Simulation summary

At the WC level, Cu5 Sc6 Zn1 [Cmmm, orthorhombic] shows a density of states within about 0.4 eV of the Fermi energy of 0.856 states/eV per atom.